{"formula": "a shorted capacitor of polar (Pca21) ZrO2 (001) between Ti-ended TiN(111) electrodes", "case": "8 cation planes thick, rock-salt TiN strained to fit the film, abrupt single-domain model, polarization counted from cubic fluorite, with 1/2 O added for each outermost cation at its top interface", "xc": "RPBE on r2SCAN+rVV10 geometries", "remark": "not checked against measurements; a band edge is near the Fermi level in r2SCAN+rVV10, so carriers may spill into the film; electrons in the film probably pin an interface's barrier", "shift in the average of the top and bottom electron barriers on switching the polarization from down to up [eV]": 0.20}
{"formula": "zero-bias junction of FE Hf0.5Zr0.5O2(001) (Pca2_1) with Ti-terminated TiN(111) on both sides", "case": "8 cation planes thick, ordered alloy, rock-salt TiN strained to fit the film, abrupt single-domain model, polarization counted from cubic fluorite, with Ta in place of the metal of the electrode's first plane at its top interface", "xc": "TASK on r2SCAN+rVV10 geometries", "remark": "not checked against measurements", "shift in the average of the top and bottom electron barriers on switching the polarization from down to up [eV]": 0.55}
{"formula": "shorted metal-ferroelectric-metal structure of Pca2_1 Hf0.5Zr0.5O2(111) with Ru(0001) as top and bottom electrodes", "case": "6 cation planes thick, ordered alloy, hcp Ru strained to fit the film, abrupt single-domain model, polarization counted from cubic fluorite, with V in place of all the outermost cations and 1/2 O added for each outermost cation at its top interface", "xc": "r2SCAN+rVV10", "remark": "not checked against measurements; sensitive to spin", "shift in the average of the top and bottom electron barriers on switching the polarization from down to up [eV]": 0.20}
{"formula": "shorted metal-ferroelectric-metal structure of Pca2_1 Hf0.5Zr0.5O2(001) with W(110) as top and bottom electrodes", "case": "8 cation planes thick, ordered alloy, bcc W strained to fit the film, abrupt single-domain model, polarization counted from cubic fluorite, with Sc in place of all the outermost cations and 1/2 O removed for each outermost cation at its top interface", "xc": "LDA on r2SCAN+rVV10 geometries", "remark": "not checked against measurements", "shift in the average of the top and bottom electron barriers on switching the polarization from down to up [eV]": -1.00, "areal energy difference ΔE/A (polarised up minus polarised down) [J m-2]": -0.38}